compound  space group  functional  p-type doping limit above the VBM [eV]
SrZnOS  P63mc  the study of doping limits (r2SCAN, against HSE06's band edges)  0.93